Relaxed structures from a DFT study of an As vacancy near the interface of pseudomorphic In0.5Al0.5As on In0.5Ga0.5As(001)

They can include metastable forms and reference structures, such as a clean host or a free molecule. Learned potentials proposed many of the starting structures, and made any amorphous part.

A periodic cell (Al24As95Ga24In48, charge +3), relaxed in HSE06:
191
Lattice="11.8138 0 0 0 11.8138 0 0 0 35.1779" pbc="T T T"
As 4.31 1.462 0.684
As 10.217 1.463 0.683
As 1.595 4.431 0.683
As 7.502 4.431 0.683
As 4.31 7.369 0.682
As 10.217 7.37 0.684
As 1.596 10.337 0.683
As 7.503 10.338 0.683
Ga 2.95 2.942 2.131
Ga 8.858 2.944 2.131
In 5.904 5.898 2.139
In 11.811 5.896 2.139
Ga 2.95 8.847 2.13
Ga 8.857 8.851 2.131
In 5.906 11.804 2.14
In 11.811 11.804 2.138
As 1.588 1.467 3.609
As 7.498 1.468 3.61
As 4.316 4.413 3.607
As 10.223 4.413 3.609
As 1.589 7.372 3.611
As 7.496 7.373 3.609
As 4.318 10.315 3.605
As 10.223 10.322 3.607
Ga 2.949 5.884 5.048
Ga 8.857 5.89 5.048
Ga 2.953 11.791 5.039
Ga 8.862 11.8 5.049
In 5.906 2.941 5.058
In 11.809 2.936 5.061
In 5.904 8.841 5.061
In 11.806 8.842 5.056
As 4.317 1.448 6.521
As 10.221 1.458 6.541
As 1.588 4.411 6.538
As 7.5 4.413 6.536
As 4.317 7.351 6.534
As 10.22 7.36 6.533
As 1.588 10.319 6.526
As 7.501 10.32 6.531
Ga 2.948 2.91 7.956
Ga 8.861 2.94 7.982
In 5.91 5.881 7.984
In 11.802 5.879 7.981
Ga 2.938 8.823 7.954
Ga 8.855 8.835 7.968
In 0.008 11.798 7.974
In 5.92 11.806 7.968
As 4.32 4.368 9.443
As 4.315 10.311 9.423
As 10.229 10.316 9.449
As 1.587 1.458 9.474
As 7.497 1.459 9.474
As 10.223 4.407 9.477
As 1.585 7.356 9.461
As 7.499 7.361 9.467
In 5.906 2.93 10.927
In 11.807 2.93 10.927
Ga 2.928 5.818 10.852
Ga 8.857 5.885 10.914
In 5.886 8.848 10.866
In 11.79 8.824 10.898
Ga 2.964 11.765 10.858
Ga 8.894 11.807 10.889
As 4.346 7.281 12.319
As 4.261 1.433 12.426
As 10.229 1.454 12.419
As 1.585 4.406 12.41
As 7.496 4.412 12.41
As 10.221 7.36 12.408
As 1.576 10.348 12.398
As 7.524 10.271 12.363
Ga 2.637 8.485 13.506
In 6.222 0.277 13.606
Ga 2.958 2.977 13.891
Ga 8.892 2.97 13.865
In 5.897 5.856 13.879
In 11.802 5.88 13.866
Ga 8.895 8.852 13.869
In 11.784 11.784 13.904
As 1.567 1.493 15.345
As 7.524 7.347 15.305
As 7.533 1.531 15.422
As 4.313 4.421 15.363
As 10.234 4.427 15.362
As 1.571 7.383 15.381
As 10.203 10.327 15.363
Ga 8.901 0.012 16.837
Ga 2.952 5.878 16.815
Ga 8.888 5.894 16.843
In 11.782 8.883 16.84
In 5.905 3.008 16.862
In 11.797 2.985 16.875
In 6.222 8.585 17.143
Ga 2.632 0.384 17.214
As 10.22 1.486 18.322
As 1.584 4.469 18.318
As 7.498 4.469 18.32
As 4.259 7.402 18.297
As 10.222 7.392 18.311
As 1.568 10.342 18.329
As 4.358 1.561 18.405
As 7.524 10.428 18.36
Al 2.937 3.035 19.836
Al 8.855 2.977 19.783
In 5.904 5.929 19.831
In 11.805 5.932 19.826
Al 2.962 8.905 19.825
Al 8.887 8.879 19.804
In 5.892 0.013 19.898
In 11.786 0.038 19.86
As 10.211 4.432 21.244
As 1.596 7.426 21.244
As 7.506 7.428 21.244
As 1.597 1.525 21.256
As 7.511 1.525 21.26
As 4.309 4.467 21.279
As 4.301 10.336 21.292
As 10.216 10.338 21.274
Al 2.94 0.034 22.735
Al 8.856 0.026 22.728
Al 8.86 5.924 22.709
Al 2.945 5.95 22.733
In 5.91 2.981 22.768
In 11.804 2.981 22.763
In 0.008 8.876 22.771
In 5.918 8.869 22.778
As 4.304 1.487 24.181
As 10.212 1.482 24.183
As 1.597 4.471 24.177
As 7.511 4.472 24.181
As 4.306 7.391 24.194
As 10.209 7.382 24.175
As 1.598 10.377 24.188
As 7.509 10.375 24.185
Al 2.948 2.976 25.641
Al 8.857 2.972 25.641
Al 2.951 8.884 25.648
Al 8.861 8.875 25.64
In 5.902 0.02 25.679
In 11.807 0.019 25.683
In 5.905 5.921 25.683
In 11.807 5.924 25.678
As 1.6 1.508 27.102
As 7.506 1.507 27.102
As 4.304 4.429 27.105
As 10.211 4.429 27.104
As 1.598 7.413 27.102
As 7.508 7.413 27.103
As 4.306 10.34 27.107
As 10.211 10.334 27.104
Al 2.95 0.014 28.559
Al 8.857 0.01 28.557
In 5.904 2.963 28.591
In 11.811 2.965 28.59
Al 2.95 5.919 28.557
Al 8.858 5.918 28.558
In 5.905 8.871 28.59
In 11.811 8.87 28.591
As 4.305 1.472 30.025
As 10.211 1.471 30.022
As 1.6 4.451 30.023
As 7.507 4.45 30.023
As 4.305 7.379 30.022
As 10.212 7.378 30.024
As 1.6 10.358 30.023
As 7.507 10.357 30.024
In 5.904 0.004 31.499
In 11.81 0.004 31.498
Al 2.95 2.958 31.475
Al 8.857 2.957 31.474
In 5.903 5.911 31.498
In 11.811 5.911 31.498
Al 2.951 8.865 31.473
Al 8.858 8.864 31.474
As 1.6 1.486 32.943
As 7.507 1.486 32.943
As 4.306 4.422 32.944
As 10.212 4.422 32.943
As 1.6 7.393 32.943
As 7.506 7.393 32.943
As 4.306 10.328 32.943
As 10.213 10.329 32.943
In 5.904 2.95 34.407
In 11.811 2.95 34.406
Al 2.95 5.903 34.39
Al 8.857 5.904 34.391
In 5.904 8.857 34.406
In 11.811 8.857 34.406
Al 2.951 11.81 34.391
Al 8.858 11.811 34.391

A periodic cell (Al24As95Ga24In48, charge +1), relaxed in HSE06:
191
Lattice="11.8138 0 0 0 11.8138 0 0 0 35.1779" pbc="T T T"
As 4.318 1.453 0.701
As 10.224 1.457 0.696
As 1.603 4.428 0.697
As 7.51 4.427 0.697
As 4.317 7.363 0.695
As 10.225 7.362 0.698
As 1.604 10.333 0.698
As 7.509 10.335 0.698
Ga 2.955 2.934 2.159
Ga 8.864 2.934 2.159
In 0.002 5.886 2.171
In 5.908 5.888 2.166
Ga 2.957 8.839 2.159
Ga 8.863 8.842 2.159
In 0.002 11.796 2.166
In 5.909 11.791 2.175
As 1.594 1.456 3.636
As 7.505 1.456 3.638
As 4.324 4.4 3.634
As 10.231 4.398 3.64
As 1.598 7.361 3.639
As 7.502 7.362 3.635
As 4.324 10.297 3.643
As 10.231 10.308 3.634
In 0 2.917 5.112
In 5.91 2.924 5.103
Ga 2.958 5.871 5.094
Ga 8.859 5.874 5.092
In 0.002 8.83 5.102
In 5.909 8.816 5.117
Ga 2.954 11.778 5.088
Ga 8.868 11.782 5.095
As 4.323 1.429 6.562
As 10.231 1.43 6.586
As 1.6 4.392 6.577
As 7.501 4.396 6.577
As 4.329 7.319 6.589
As 10.227 7.344 6.566
As 1.591 10.305 6.575
As 7.504 10.305 6.571
Ga 2.959 2.892 8.023
Ga 8.856 2.909 8.035
In 11.809 5.861 8.028
Ga 2.959 8.815 8.017
Ga 8.861 8.815 8.024
In 5.915 11.779 8.036
In 5.904 5.83 8.073
In 0.005 11.767 8.06
As 1.609 1.429 9.528
As 7.494 1.435 9.524
As 4.346 4.29 9.541
As 10.229 4.378 9.503
As 1.599 7.333 9.492
As 7.498 7.343 9.505
As 4.32 10.293 9.495
As 10.204 10.296 9.521
Ga 2.946 5.795 10.902
In 11.8 8.799 10.941
In 0 2.903 10.971
Ga 8.857 5.852 10.95
In 5.94 8.863 10.954
Ga 3.01 11.785 10.977
Ga 8.833 11.773 10.998
In 5.897 2.798 11.09
As 4.364 7.268 12.342
As 10.227 1.434 12.447
As 1.609 4.367 12.437
As 7.489 4.389 12.438
As 10.232 7.324 12.418
As 1.575 10.333 12.428
As 7.453 10.327 12.497
As 4.372 1.252 12.632
Ga 2.672 8.493 13.545
Ga 8.848 8.805 13.848
Ga 3.009 2.912 13.891
Ga 8.83 2.898 13.895
In 11.793 5.829 13.883
In 5.941 5.878 13.931
In 11.772 11.76 13.946
In 5.796 11.419 14.297
As 7.445 1.427 15.353
As 1.559 1.501 15.351
As 4.313 4.427 15.366
As 10.168 4.425 15.362
As 1.548 7.367 15.367
As 7.452 7.45 15.367
As 10.148 10.327 15.365
In 5.809 9.266 16.453
In 5.949 2.991 16.811
Ga 3.004 5.958 16.822
Ga 8.833 5.965 16.82
In 11.775 8.911 16.801
Ga 8.841 0.057 16.857
In 11.795 3.026 16.858
Ga 2.701 0.36 17.153
As 4.374 7.607 18.092
As 7.455 10.366 18.243
As 10.224 1.523 18.305
As 1.609 4.506 18.286
As 7.494 4.493 18.293
As 10.226 7.413 18.286
As 1.568 10.368 18.297
As 4.373 1.587 18.383
In 5.896 6.071 19.658
Al 3.001 8.907 19.717
Al 8.836 8.903 19.711
In 5.942 0.007 19.804
In 11.793 0.067 19.811
Al 8.859 3.011 19.753
Al 2.953 3.067 19.795
In 0.005 5.957 19.779
As 7.511 1.544 21.223
As 1.609 1.55 21.224
As 10.22 4.467 21.221
As 4.34 4.56 21.179
As 7.504 7.45 21.201
As 1.621 7.459 21.189
As 4.306 10.368 21.226
As 10.193 10.36 21.205
Al 8.861 0.048 22.678
Al 2.957 0.052 22.681
In 5.904 3.039 22.672
In 11.812 3.003 22.715
Al 2.96 5.978 22.671
Al 8.857 5.955 22.665
In 0.007 8.909 22.685
In 5.912 8.902 22.706
As 4.318 1.53 24.127
As 1.612 4.495 24.138
As 7.512 4.489 24.144
As 10.222 7.416 24.132
As 1.601 10.394 24.143
As 7.512 10.392 24.147
As 10.219 1.503 24.151
As 4.313 7.42 24.156
In 0.002 0.035 25.636
In 5.908 0.051 25.62
Al 2.957 2.997 25.598
Al 8.86 2.991 25.603
In 0.002 5.947 25.625
In 5.909 5.944 25.635
Al 2.954 8.903 25.606
Al 8.867 8.897 25.6
As 1.609 1.523 27.073
As 7.512 1.521 27.078
As 4.313 4.449 27.079
As 10.221 4.45 27.073
As 1.605 7.428 27.076
As 7.516 7.428 27.076
As 4.314 10.366 27.071
As 10.22 10.353 27.079
Al 2.956 0.028 28.533
Al 8.862 0.024 28.534
Al 2.955 5.932 28.534
Al 8.864 5.931 28.533
In 0.003 2.979 28.558
In 5.908 2.978 28.562
In 0.002 8.884 28.563
In 5.909 8.889 28.554
As 4.313 1.483 30.012
As 10.221 1.483 30.008
As 1.607 4.459 30.009
As 7.515 4.459 30.009
As 4.314 7.393 30.006
As 10.22 7.389 30.011
As 1.608 10.367 30.008
As 7.513 10.366 30.009
In 0.002 0.01 31.489
In 5.909 0.01 31.489
Al 2.956 2.964 31.467
Al 8.863 2.964 31.466
In 0.002 5.917 31.489
In 5.909 5.918 31.487
Al 2.957 8.871 31.465
Al 8.862 8.87 31.466
As 1.607 1.489 32.944
As 7.514 1.489 32.943
As 4.314 4.424 32.943
As 10.22 4.424 32.943
As 1.607 7.396 32.942
As 7.513 7.396 32.943
As 4.314 10.331 32.943
As 10.221 10.331 32.943
In 0.002 2.949 34.417
In 5.909 2.947 34.419
Al 2.955 5.902 34.398
Al 8.863 5.902 34.4
In 0.002 8.855 34.418
In 5.909 8.856 34.417
Al 2.957 11.809 34.4
Al 8.862 11.809 34.399

A periodic cell (Al24As95Ga24In48, charge -3), relaxed in HSE06:
191
Lattice="11.8138 0 0 0 11.8138 0 0 0 35.1779" pbc="T T T"
As 4.329 1.447 0.695
As 10.235 1.447 0.693
As 1.615 4.425 0.695
As 7.521 4.425 0.696
As 4.328 7.351 0.692
As 10.235 7.355 0.694
As 1.615 10.331 0.697
As 7.523 10.332 0.694
Ga 2.972 2.93 2.171
Ga 8.88 2.93 2.17
In 0.019 5.886 2.185
In 5.924 5.886 2.188
Ga 2.974 8.833 2.169
Ga 8.879 8.838 2.171
In 0.018 11.794 2.187
In 5.928 11.791 2.186
As 1.618 1.454 3.641
As 7.525 1.454 3.64
As 4.344 4.389 3.64
As 10.254 4.387 3.637
As 1.618 7.359 3.64
As 7.523 7.363 3.64
As 4.353 10.286 3.634
As 10.252 10.297 3.64
In 0.028 2.919 5.142
In 5.934 2.916 5.138
Ga 2.982 5.868 5.121
Ga 8.889 5.868 5.111
In 0.03 8.826 5.138
In 5.938 8.821 5.15
Ga 2.99 11.767 5.105
Ga 8.89 11.778 5.12
As 4.358 1.404 6.574
As 10.264 1.418 6.588
As 1.629 4.392 6.59
As 7.533 4.396 6.578
As 4.354 7.32 6.592
As 10.26 7.326 6.574
As 1.639 10.299 6.576
As 7.536 10.307 6.59
Ga 2.996 2.88 8.058
Ga 8.892 2.904 8.062
In 5.941 5.84 8.099
In 0.038 5.867 8.086
Ga 2.997 8.812 8.074
Ga 8.908 8.81 8.065
In 0.056 11.761 8.084
In 5.944 11.764 8.104
As 1.644 1.423 9.542
As 7.543 1.438 9.538
As 4.377 4.302 9.524
As 10.264 4.366 9.517
As 1.64 7.335 9.531
As 7.528 7.351 9.514
As 4.352 10.278 9.543
As 10.304 10.257 9.519
In 0.039 2.894 11.025
Ga 3.017 5.807 10.971
Ga 8.892 5.857 10.988
Ga 8.928 11.744 10.985
In 5.934 2.84 11.102
In 0.088 8.82 11.069
In 5.945 8.807 11.054
Ga 3.004 11.759 11.068
As 4.357 7.251 12.421
As 10.26 7.318 12.438
As 7.575 10.303 12.436
As 10.278 1.403 12.47
As 1.645 4.362 12.461
As 7.534 4.398 12.462
As 1.704 10.254 12.548
As 4.413 1.311 12.591
Ga 8.896 2.915 13.928
In 0.001 5.822 13.921
Ga 8.842 8.755 13.94
Ga 3.014 2.88 13.96
In 6.019 5.937 13.995
Ga 3.139 8.724 14.047
In 0.075 11.756 13.979
In 5.979 11.53 14.164
As 7.514 1.486 15.367
As 10.218 4.401 15.387
As 4.322 4.452 15.379
As 1.524 7.336 15.352
As 10.196 10.326 15.367
As 1.68 1.403 15.457
As 7.342 7.596 15.507
In 4.644 9.837 15.959
Ga 8.786 6.001 16.729
In 0.028 2.928 16.838
In 5.899 2.952 16.836
Ga 2.951 5.984 16.848
In 11.802 8.874 16.831
Ga 8.777 11.774 16.878
Ga 3.08 11.717 17.009
As 4.345 7.688 18.018
As 7.257 10.208 18.05
As 10.168 1.512 18.293
As 1.579 4.474 18.3
As 7.469 4.511 18.265
As 10.163 7.42 18.282
As 4.308 1.565 18.404
As 1.471 10.39 18.386
In 5.836 6.122 19.553
Al 8.729 8.968 19.615
Al 8.816 3.019 19.717
In 11.772 5.959 19.721
Al 2.924 8.876 19.672
In 5.966 11.788 19.669
In 11.712 0.06 19.804
Al 2.943 3.05 19.782
As 1.573 1.534 21.224
As 7.479 1.523 21.199
As 10.183 4.472 21.211
As 4.313 4.589 21.163
As 1.572 7.429 21.203
As 7.469 7.449 21.165
As 4.277 10.378 21.173
As 10.104 10.361 21.213
Al 2.938 0.034 22.635
In 5.872 3.037 22.596
Al 8.812 5.964 22.623
In 5.869 8.909 22.625
In 11.767 8.912 22.622
Al 8.81 0.05 22.665
In 11.784 3 22.667
Al 2.928 5.971 22.657
As 4.291 1.533 24.107
As 10.189 1.509 24.148
As 1.582 4.479 24.141
As 7.481 4.475 24.124
As 4.288 7.432 24.145
As 10.182 7.42 24.123
As 1.572 10.375 24.123
As 7.464 10.377 24.143
In 11.796 0.031 25.589
In 5.873 0.052 25.58
Al 2.935 2.987 25.576
Al 8.834 2.994 25.58
In 5.885 5.943 25.584
In 11.785 5.95 25.583
Al 2.926 8.902 25.582
Al 8.833 8.896 25.577
As 1.589 1.508 27.068
As 7.49 1.511 27.069
As 4.295 4.45 27.068
As 10.199 4.455 27.067
As 1.582 7.417 27.069
As 7.492 7.415 27.069
As 4.288 10.369 27.067
As 10.2 10.356 27.068
Al 2.939 0.024 28.523
Al 8.847 0.023 28.516
In 5.893 2.978 28.534
In 11.801 2.978 28.527
Al 2.939 5.928 28.516
Al 8.847 5.93 28.52
In 5.891 8.889 28.525
In 11.799 8.884 28.534
As 4.304 1.482 30.006
As 10.211 1.482 30
As 1.596 4.45 30.003
As 7.503 4.451 30.005
As 4.303 7.391 29.999
As 10.21 7.388 30.005
As 1.594 10.357 30.006
As 7.502 10.357 30.002
In 5.904 0.009 31.477
In 11.809 0.01 31.477
Al 2.95 2.961 31.459
Al 8.858 2.961 31.458
In 5.903 5.918 31.474
In 11.811 5.915 31.477
Al 2.951 8.867 31.458
Al 8.856 8.868 31.458
As 1.606 1.483 32.94
As 7.514 1.484 32.939
As 4.315 4.419 32.937
As 10.221 4.418 32.939
As 1.606 7.39 32.939
As 7.513 7.391 32.939
As 4.314 10.325 32.938
As 10.221 10.325 32.937
In 0.008 2.948 34.422
In 5.914 2.948 34.422
Al 2.961 5.898 34.397
Al 8.868 5.899 34.399
In 0.008 8.855 34.422
In 5.915 8.854 34.422
Al 2.962 11.806 34.4
Al 8.869 11.806 34.398

A periodic cell (Al24As95Ga24In48, charge +2, net moment 1 μB), relaxed in HSE06:
191
Lattice="11.8138 0 0 0 11.8138 0 0 0 35.1779" pbc="T T T"
As 4.314 1.456 0.692
As 10.219 1.458 0.688
As 1.598 4.428 0.689
As 7.505 4.427 0.689
As 4.312 7.364 0.688
As 10.22 7.364 0.69
As 1.599 10.333 0.69
As 7.504 10.334 0.689
Ga 2.952 2.936 2.144
Ga 8.86 2.937 2.144
Ga 2.952 8.841 2.144
Ga 8.859 8.844 2.144
In 5.904 5.891 2.151
In 11.812 5.889 2.155
In 5.906 11.795 2.157
In 11.812 11.798 2.151
As 1.59 1.458 3.621
As 7.5 1.459 3.623
As 4.319 4.404 3.619
As 10.226 4.403 3.624
As 1.593 7.364 3.624
As 7.498 7.365 3.621
As 4.32 10.303 3.625
As 10.225 10.312 3.619
In 5.906 2.928 5.079
In 11.811 2.923 5.086
Ga 2.953 5.875 5.07
Ga 8.856 5.879 5.069
In 5.906 8.825 5.089
In 11.81 8.833 5.078
Ga 2.951 11.782 5.064
Ga 8.864 11.788 5.071
As 4.319 1.434 6.542
As 10.222 7.349 6.549
As 10.225 1.44 6.563
As 1.594 4.398 6.556
As 7.499 4.4 6.555
As 4.322 7.331 6.562
As 1.587 10.309 6.551
As 7.501 10.309 6.55
Ga 2.952 2.897 7.99
Ga 8.859 2.921 8.006
In 5.904 5.847 8.028
In 11.805 5.867 8.002
Ga 2.949 8.817 7.985
Ga 8.857 8.822 7.996
In 0.003 11.777 8.019
In 5.915 11.787 8.002
As 1.596 1.439 9.501
As 7.495 1.442 9.496
As 4.332 4.321 9.496
As 10.225 4.388 9.487
As 1.592 7.342 9.473
As 7.497 7.346 9.481
As 4.315 10.3 9.462
As 10.212 10.302 9.49
In 11.81 2.913 10.947
Ga 2.935 5.804 10.876
Ga 8.858 5.866 10.928
In 5.91 8.845 10.906
In 11.8 8.81 10.918
Ga 2.985 11.775 10.922
Ga 8.859 11.794 10.947
In 5.905 2.855 11.011
As 4.352 7.271 12.33
As 10.228 1.441 12.434
As 1.596 4.383 12.422
As 7.493 4.397 12.418
As 10.235 7.335 12.407
As 1.575 10.337 12.415
As 7.493 10.281 12.424
As 4.32 1.34 12.529
Ga 2.666 8.496 13.536
Ga 2.981 2.939 13.888
Ga 8.859 2.932 13.871
In 11.799 5.849 13.874
In 5.914 5.858 13.897
Ga 8.88 8.818 13.85
In 11.777 11.769 13.927
In 5.979 11.709 13.999
As 1.561 1.497 15.347
As 7.496 7.387 15.318
As 7.497 1.491 15.403
As 4.309 4.422 15.364
As 10.195 4.426 15.362
As 1.557 7.375 15.373
As 10.169 10.327 15.364
In 5.923 3.007 16.844
Ga 2.975 5.922 16.819
Ga 8.857 5.932 16.837
In 11.777 8.9 16.819
In 5.99 8.969 16.75
Ga 8.879 0.045 16.854
In 11.799 3.009 16.864
Ga 2.682 0.361 17.167
As 4.319 7.508 18.19
As 10.231 1.512 18.317
As 1.596 4.49 18.302
As 7.496 4.484 18.31
As 10.224 7.405 18.296
As 1.569 10.358 18.309
As 7.497 10.417 18.309
As 4.361 1.577 18.393
In 5.903 6.011 19.739
In 11.795 0.054 19.834
Al 8.859 2.997 19.77
Al 2.943 3.053 19.815
In 11.811 5.947 19.802
Al 2.978 8.906 19.765
Al 8.858 8.886 19.754
In 5.913 0.021 19.853
As 1.604 1.541 21.242
As 7.51 1.541 21.244
As 4.324 4.521 21.222
As 10.215 4.454 21.234
As 1.607 7.446 21.215
As 7.504 7.443 21.225
As 10.201 10.352 21.233
As 4.301 10.354 21.254
Al 2.949 0.044 22.706
Al 8.858 0.039 22.701
In 5.904 3.018 22.718
In 11.807 2.994 22.739
Al 8.857 5.943 22.689
Al 2.951 5.967 22.7
In 0.004 8.897 22.724
In 5.912 8.891 22.741
As 4.311 1.511 24.152
As 10.214 1.494 24.166
As 1.605 4.485 24.156
As 7.51 4.484 24.163
As 4.308 7.408 24.173
As 10.215 7.403 24.153
As 1.598 10.388 24.163
As 7.51 10.387 24.165
In 5.904 0.038 25.648
Al 2.952 2.988 25.618
Al 8.857 2.983 25.621
Al 2.951 8.895 25.625
Al 8.863 8.888 25.619
In 11.811 0.029 25.659
In 5.906 5.936 25.658
In 11.811 5.938 25.65
As 1.604 1.517 27.086
As 7.509 1.516 27.089
As 4.308 4.44 27.09
As 10.216 4.441 27.087
As 1.601 7.422 27.088
As 7.511 7.423 27.088
As 10.215 10.346 27.091
As 4.309 10.355 27.087
Al 2.952 0.022 28.545
Al 8.858 0.018 28.545
Al 2.951 5.926 28.544
Al 8.86 5.926 28.544
In 5.905 2.972 28.575
In 11.812 2.973 28.573
In 5.906 8.882 28.571
In 11.812 8.878 28.576
As 4.308 1.478 30.017
As 10.216 1.478 30.014
As 1.603 4.455 30.015
As 7.51 4.455 30.015
As 4.309 7.386 30.013
As 10.215 7.384 30.017
As 1.603 10.363 30.014
As 7.509 10.362 30.016
In 5.905 0.007 31.493
In 11.812 0.007 31.492
Al 2.952 2.961 31.47
Al 8.859 2.961 31.469
In 5.905 5.915 31.492
In 11.812 5.914 31.493
Al 2.953 8.868 31.468
Al 8.859 8.867 31.469
As 1.603 1.487 32.943
As 7.509 1.487 32.942
As 4.309 4.422 32.943
As 10.215 4.422 32.942
As 1.603 7.394 32.941
As 7.509 7.394 32.942
As 4.309 10.329 32.942
As 10.216 10.329 32.943
In 5.905 2.947 34.412
In 11.812 2.949 34.411
Al 2.952 5.902 34.393
Al 8.859 5.902 34.394
In 5.905 8.856 34.41
In 11.812 8.855 34.411
Al 2.953 11.808 34.395
Al 8.859 11.809 34.394

A periodic cell (Al24As95Ga24In48, net moment 1 μB), relaxed in HSE06:
191
Lattice="11.8138 0 0 0 11.8138 0 0 0 35.1779" pbc="T T T"
As 4.319 1.449 0.702
As 10.225 1.452 0.696
As 1.605 4.425 0.698
As 7.512 4.425 0.698
As 4.319 7.357 0.695
As 10.226 7.357 0.699
As 1.605 10.331 0.699
As 7.511 10.332 0.698
Ga 2.958 2.931 2.166
Ga 8.867 2.931 2.165
In 0.005 5.884 2.18
In 5.911 5.885 2.175
Ga 2.96 8.835 2.165
Ga 8.865 8.839 2.166
In 0.004 11.793 2.175
In 5.91 11.787 2.183
As 1.596 1.453 3.64
As 7.508 1.453 3.64
As 4.327 4.395 3.639
As 10.234 4.393 3.643
As 1.602 7.36 3.642
As 7.505 7.36 3.639
As 4.327 10.29 3.646
As 10.233 10.304 3.638
In 0.006 2.916 5.126
In 5.913 2.917 5.116
Ga 2.963 5.87 5.107
Ga 8.865 5.872 5.102
In 0.008 8.829 5.116
In 5.913 8.812 5.131
Ga 2.956 11.772 5.099
Ga 8.869 11.78 5.105
As 4.328 1.418 6.567
As 10.235 1.425 6.591
As 1.607 4.391 6.584
As 7.506 4.394 6.579
As 4.332 7.317 6.599
As 10.234 7.34 6.571
As 1.596 10.305 6.584
As 7.508 10.304 6.579
Ga 2.968 2.888 8.036
Ga 8.862 2.907 8.045
In 0.008 5.867 8.046
Ga 2.966 8.818 8.041
Ga 8.874 8.818 8.039
In 5.908 5.824 8.088
In 0.004 11.762 8.08
In 5.91 11.764 8.057
As 1.615 1.428 9.533
As 7.497 1.43 9.523
As 4.346 4.29 9.549
As 10.238 4.376 9.505
As 1.606 7.337 9.507
As 7.506 7.343 9.503
As 4.321 10.288 9.523
As 10.223 10.281 9.542
Ga 2.97 5.821 10.935
In 0.009 2.903 10.984
Ga 8.868 5.857 10.955
In 0.037 8.817 10.998
In 5.926 8.816 10.983
Ga 2.971 11.765 11.016
Ga 8.838 11.766 11
In 5.901 2.796 11.092
As 10.232 1.429 12.448
As 1.613 4.375 12.441
As 7.505 4.379 12.431
As 4.332 7.29 12.384
As 10.239 7.329 12.421
As 1.637 10.284 12.486
As 7.45 10.319 12.488
As 4.365 1.262 12.629
Ga 3.013 2.926 13.901
Ga 8.848 2.905 13.9
In 0.012 5.865 13.895
In 5.938 5.882 13.884
Ga 3.075 8.787 13.92
Ga 8.853 8.81 13.852
In 11.804 11.738 13.906
In 5.801 11.441 14.28
As 7.459 1.436 15.344
As 1.548 1.506 15.344
As 10.175 4.444 15.348
As 1.579 7.383 15.339
As 7.437 7.447 15.35
As 4.314 4.448 15.366
As 10.17 10.326 15.359
In 5.725 9.258 16.353
Ga 8.831 0.032 16.842
In 5.943 2.993 16.79
In 11.779 3.026 16.847
Ga 2.959 5.971 16.814
Ga 8.823 5.968 16.808
In 11.791 8.869 16.775
Ga 2.686 0.362 17.143
As 4.361 7.604 18.084
As 7.417 10.328 18.197
As 10.209 1.515 18.295
As 1.601 4.49 18.289
As 7.487 4.49 18.286
As 10.212 7.416 18.282
As 1.557 10.363 18.287
As 4.368 1.584 18.372
In 5.888 6.075 19.636
Al 8.851 3.006 19.741
Al 2.996 8.908 19.703
Al 8.814 8.907 19.689
In 11.785 0.063 19.79
Al 2.948 3.057 19.788
In 11.807 5.953 19.759
In 5.943 11.804 19.767
As 1.603 1.54 21.221
As 7.501 1.533 21.209
As 10.212 4.464 21.214
As 4.335 4.559 21.17
As 7.497 7.445 21.194
As 1.613 7.455 21.179
As 4.303 10.37 21.217
As 10.182 10.358 21.193
Al 2.953 0.046 22.672
Al 8.854 0.044 22.665
In 5.898 3.033 22.652
In 11.806 2.999 22.699
Al 2.952 5.975 22.659
Al 8.85 5.952 22.654
In 5.905 8.899 22.689
In 11.811 8.906 22.664
As 4.314 1.528 24.121
As 10.213 1.5 24.144
As 1.607 4.489 24.131
As 7.506 4.481 24.136
As 4.307 7.418 24.149
As 10.216 7.414 24.125
As 1.594 10.385 24.135
As 7.506 10.387 24.14
In 5.904 0.047 25.609
In 11.812 0.031 25.623
Al 2.953 2.994 25.59
Al 8.855 2.987 25.594
In 5.904 5.939 25.621
In 11.811 5.944 25.613
Al 2.948 8.899 25.598
Al 8.862 8.893 25.591
As 1.605 1.518 27.068
As 7.509 1.516 27.073
As 4.309 4.446 27.074
As 10.217 4.447 27.068
As 1.601 7.422 27.073
As 7.512 7.422 27.07
As 4.31 10.363 27.066
As 10.216 10.35 27.074
Al 2.953 0.024 28.528
Al 8.86 0.02 28.529
Al 2.952 5.928 28.529
Al 8.861 5.928 28.528
In 5.906 8.886 28.547
In 0 2.975 28.55
In 5.906 2.974 28.555
In -0.001 8.88 28.556
As 4.311 1.48 30.008
As 10.219 1.48 30.005
As 1.605 4.454 30.007
As 7.512 4.455 30.006
As 4.313 7.389 30.003
As 10.218 7.385 30.008
As 1.606 10.363 30.006
As 7.511 10.361 30.006
In 0.001 0.007 31.488
In 5.907 0.006 31.488
Al 2.954 2.96 31.465
Al 8.862 2.96 31.464
In 0.001 5.913 31.488
In 5.908 5.915 31.486
Al 2.955 8.868 31.463
Al 8.861 8.867 31.465
As 1.607 1.485 32.943
As 7.513 1.486 32.942
As 4.314 4.419 32.942
As 10.22 4.419 32.942
As 1.607 7.393 32.941
As 7.513 7.392 32.942
As 4.313 10.326 32.942
As 10.22 10.326 32.942
In 0.003 2.946 34.422
In 5.909 2.944 34.423
Al 2.956 5.899 34.4
Al 8.864 5.899 34.401
In 0.003 8.852 34.422
In 5.91 8.853 34.422
Al 2.957 11.805 34.402
Al 8.863 11.806 34.401
